[CCSD(T)//ωB97X-D3(BJ)] gaseous Te(NH2)(NEt2), name: amido(diethylamido)tellurium (remark: not checked against measurements; the ion is at best metastable): adiabatic ionization energy = 7.10 eV
[ωB97M-V/SMD//B3LYP-D4] the aqueous cleavage of the Si-Sb bond of SiF3-SbH2 (a cluster model of antimony-doped silicon) by HF2⁻, 3 further explicit waters, etchant at 1 mol/L, associative path (remark: this method missed its lab check): electronic energy of the reactant complex relative to the separated reactants = -32.2 kJ/mol, electronic energy of the first transition state relative to the separated reactants (Si-F forms) = -33.7 kJ/mol, electronic energy of the first intermediate relative to the separated reactants (adduct) = -75.5 kJ/mol, electronic energy of the second transition state relative to the separated reactants (Si-F forms and H transfer) = -54.8 kJ/mol, electronic energy of the second intermediate relative to the separated reactants (adduct) = -84.5 kJ/mol, electronic energy of the third intermediate relative to the separated reactants (with the bond broken and a new group on the center) = -78.2 kJ/mol
[HSE06 on r2SCAN geometries] amorphous Ga-Zn mixed oxide with a molar Ga-to-Zn ratio of 5:1, Ga atom (with a share of the trapped electrons; neighbours O at 1.86, 1.93 and 1.94 Å; nearest metal Ga at 2.51 Å; 2.6 Å from the defect) at interstitial H (charge -1; as a hydroxyl; nearest metals Zn at 2.5 Å, Ga at 2.5 Å, Ga at 2.5 Å, Ga at 2.6 Å and Ga at 2.8 Å) (remark: such values missed their lab check; a learned potential made the glass; metals trap two of the electrons; includes a lasting rearrangement of the glass; the sign means little, as η is near 1): quadrupole coupling C_Q of ⁷¹Ga = -21.4 MHz, field-gradient asymmetry η = 0.92
[r2SCAN on HSE06 geometries] monoclinic ZrO2 [P21/c], Cl on O's site next to Sc on Zr's site, charge +1, spin 1/2, on the O site with 3 Zr at a mean 2.09 Å, about C1 symmetry, nucleus: Zr with 7 O at 2.06 to 2.26 Å, 2.26 Å from the atom with the most spin (remark: this charge is never the stable one; the isotropic part lacks core polarization; in a test radical the isotropic part was over 25% off the all-electron value): axial ⁹¹Zr hyperfine coupling b (A∥ = a + 2b) = 0.35 MHz
[RPBE//r2SCAN+rVV10] OH-terminated α-cristobalite SiO2(101), 4.9 single SiOH/nm², reaction O-Co(C5H5)* + NH3 → O-Co(NH2)* + CpH (co-reactant's ligand exchange; following O-H* + CoCp2 → O-Co(C5H5)* + CpH; the grafted Co is bonded to one O and one OH of the surface), 1.63 nm² surface cell (remark: r2SCAN+rVV10 missed its lab check on barriers; a spin crossing wasn't calculated; its electronic state is in doubt; the reference surface isn't in its lowest form): transition-state energy (relative to the separated reactants) = 0.86 eV
[vdW-DF2] ClF3 adsorbed on θ-TaN(0001), with a full layer of NH in the places of the next N, coverage 1.12 per nm², reacted: split into F2Cl (unbound) and HF (with H from the surface, unbound), 1 Cl-F bond opened (remark: an idealized termination): shortest bond from adsorbate F to surface H = 0.99 Å
[r2SCAN] substitutional Sn on an Ga site with added H near the amorphous HfO2/amorphous InGaZnO4 interface, depth in a-InGaZnO4 = 1.2 Å, relative to interface 1 (remark: one site in one model; one charge is only metastable; the glass itself may hold the carrier; includes a wider rearrangement of the stack; an unsure charge correction; the same calculation in HSE06 missed its lab check): transition level above valence band of amorphous InGaZnO4 (+2/0) = 2.47 eV
[LC-ωPBE-D3(BJ)/SMD//B3LYP-D4 with no outer waters] [MoOCl2(OH)3]²⁻(aq) + H⁺(aq) + e⁻ ⇌ [MoCl2(OH)4]²⁻(aq) (remark: the same calculation in ωB97M-V/SMD missed its lab check; the method's mean absolute error on like measurements is 0.44 V): standard reduction potential vs SHE = 0.08 V
[optB88-vdW on rev-vdW-DF2 geometries] unmodified gold (111), ordered monolayer of the amine C4H11N (R-NH2 → RNH2*, R = butyl), surface density 4.58 molecules per nm², 1 in each cell (remark: not checked against measurements; without the herringbone reconstruction): reaction energy per molecule (from the uncoated surface and the gas, negative if favourable) = -0.89 eV
[DD-PBE0 on r2SCAN geometries] isolated Sb atom dissolved in sp²-bonded a-BN, ground-state site in each structural model, averaged over models (remark: not checked against measurements; the glass is a bond-switching model; the guest binds to a flaw of the glass in some cells; an electronic state is unsure): transition level above valence band (0/-1) = 2.72 eV
[PW6B95-D3(BJ)//ωB97X-D3(BJ)] vapor-phase protonolysis (η⁵-C5H5)Ta(CO)4 + HBr → TaBr(CO)4 + CpH (remark: the same calculation in ωB97M-V missed its lab check on transition metals' reaction enthalpies): reaction enthalpy at 298 K = 93.0 kJ/mol
[optB88-vdW//rev-vdW-DF2] reaction Mo(CO)* → Mo* + CO* on Mo/Si-terminated tetragonal MoSi2(110) (remark: the same calculation in rev-vdW-DF2 missed its lab check): activation barrier from the adsorbed reactant = 0.07 eV
[r2SCAN on r2SCAN+rVV10 geometries] bare Co(0001), surface Co atom (bonded to 9 Co, and to C and O of the adsorbate; level with the adsorbate-free surface's top heavy atom; one of 3 alike) beside the adsorbed product of the step CCTBA → CO* + C11H10Co2O5* (CCTBA dissociates at its Co-C bond), coverage 1.19 per nm² (remark: the product may have lower forms): Bader charge of Co (ground state) = 0.18 e, Bader charge of Co (with the core hole, counting its charge) = 0.05 e, local spin moment of Co (ground state) = 1.81 μB, local spin moment of Co (with the core hole) = 0.50 μB
[harmonic transition-state theory on RPBE//rev-vdW-DF2] the reaction WOF4* + Si(CH3)3* → WOF3* + SiF(CH3)3* on W(110) (remark: the path may rise further; a lower minimum lies just before the saddle; only an estimate, as no saddle converged; further bonds break past the saddle): log10 of the forward rate constant in s⁻¹ (200 °C, per site at unit coverages) = -2.4, log10 of the forward rate constant in s⁻¹ (300 °C, per site at unit coverages) = 0.3, log10 of the forward rate constant in s⁻¹ (400 °C, per site at unit coverages) = 2.1
[B3LYP-D4/C-PCM] second transition state in the aqueous cleavage of the Si-O bond of Si(OH)2F-OH by HF2⁻ with NH4⁺, 3 further explicit waters, etchant at 1 mol/L, its parts already together, associative path; at this point: H transfer: Si-O distance (bond to the leaving group) = 1.709 Å, magnitude of the imaginary frequency = 555 cm-1
[r2SCAN ΔSCF on r2SCAN+rVV10 geometries] Ru(0001) (clean surface), surface Ru atom (bonded to 9 Ru, and to Ti of the adsorbate; level with the adsorbate-free surface's top heavy atom) beside intact adsorbed TiF4, surface coverage 0.99 nm⁻² (remark: its lab check passed, but had no case like this): core-level Ru 3d5/2 binding energy (from the Fermi level, calibrated to one measured line) = 279.51 eV, core-level Ru 3d5/2 binding-energy shift (relative to the substrate's own line) = -0.48 eV, initial-state part of the Ru 3d5/2 shift (relative to the substrate's own line) = -0.55 eV, final-state (screening) part of the Ru 3d5/2 shift (relative to the substrate's own line) = 0.07 eV
[HSE06] B1 MgO, substitutional Cd on the Mg site (Cd_Mg), charge +1, spin 1/2, about D2h symmetry, nucleus: O with 5 Mg at 2.03 to 2.12 Å and 1 Cd at 2.22 Å, 3.08 Å from the atom with the most spin, mean of 2 alike: isotropic ¹⁷O hyperfine coupling a = 6.58 MHz, axial ¹⁷O hyperfine coupling b (A∥ = a + 2b) = -0.30 MHz, quadrupole coupling eQVzz/h of ¹⁷O = -0.82 MHz, field-gradient asymmetry η = 0.03, net spin on the atom (in its Voronoi cell) = -0.003 electrons, net s spin on the atom (in its PAW sphere) = -0.001 electrons
[PBEsol ΔSCF on r2SCAN+rVV10 geometries] hydroxyl-terminated hexagonal La2O3(0001) with a surface OH density of 10.0 nm⁻², surface O atom (bonded to H and 3 La; donating an H bond to F; 0.2 Å below the adsorbate-free surface's top heavy atom) beside reacted ClF3 (split into ClF2 (on La) and F (on La)), surface coverage 0.83 nm⁻² (remark: its lab check passed, but had no case like this; one of several forms of this termination; the surface is metastable, as it has a lower form; the substrate's O line converged slowly; other products may be lower; a little less sure, as it converged slowly): core-level O 1s binding-energy shift (relative to the substrate's own line) = 1.60 eV
[r2SCAN] amorphous Ga-Zn mixed oxide with a molar Ga-to-Zn ratio of 1:2, O atom (of a hydroxyl; neighbours Ga at 1.99 Å (which has 3 O), Zn at 2.01 Å (4 O), Zn at 2.08 Å (4 O); H at 1.033 Å; 1.03 Å from the defect) at interstitial H (charge -1; as a hydroxyl; nearest metals Ga at 2.4 Å, Zn at 2.5 Å, Zn at 2.5 Å, Zn at 2.7 Å and Zn at 2.7 Å) (remark: such values missed their lab check; a learned potential made the glass; metals trap two of the electrons, and in HSE06 such forms are almost never as stable as charge +1; includes a lasting rearrangement of the glass): quadrupole coupling C_Q of ¹⁷O = 2.73 MHz, field-gradient asymmetry η = 0.63
[optB86b-vdW on r2SCAN geometries] trigonal Nb2N (niobium nitride) [P-31m], Ga diffusing by the vacancy mechanism, Nb-site substitutional–vacancy pair, vacancy also on the Nb site (remark: not checked against measurements; activation energies built on it missed their lab check): migration barrier (within the (001) plane) = 3.13 eV, upper bound on the migration barrier (in all three dimensions) = 3.46 eV, top of the highest hop in which the guest moves (above the lowest guest-vacancy pair) = 0.48 eV
[r2SCAN+rVV10] a shorted capacitor of polar (Pca21) Hf0.5Zr0.5O2 (001) between Au(111) electrodes, 8 cation planes thick, ordered alloy, fcc Au strained to fit the film, abrupt single-domain model, polarization counted from cubic fluorite (remark: not checked against measurements; an electrode reconstructed): out-of-plane electric field in the film (negative if it opposes the polarization) = 0.7 MV/cm
[r2SCAN-D4//ωB97X-D3(BJ)] gas-phase dissociation GaMe3(thf) → GaMe3 + THF, thf: tetrahydrofuran (remark: not checked against measurements): bond dissociation energy at 0 K = 0.63 eV
[B2GP-PLYP-D3(BJ)//ωB97X-D3(BJ)] gas-phase dissociative ionization e⁻ + MnCp(CO)(NH3) → Mn(CO)(NH3)⁺ + Cp + 2 e⁻ (remark: not checked against measurements; a ground state's spin is unsure; spin-contaminated): thermochemical threshold energy at 0 K = 8.63 eV
[r2SCAN with HSE06 band edges] cubic ordered AlSb0.125As0.875 [F-43m], substitutional Cl on the Sb site (Cl_Sb), alloy with ordered site occupancies, growth conditions best suited to forming the defect, μ_Cl − μ_Cl(elemental) = -2.37 eV, μ_Sb − μ_Sb(elemental) = -0.54 eV (remark: not checked against measurements): formation energy with Fermi level at valence band top (charge +2) = -0.02 eV, formation energy with Fermi level at valence band top (charge +1) = 1.23 eV, formation energy with Fermi level at valence band top (charge 0) = 2.65 eV, formation energy with Fermi level in mid gap = 1.63 eV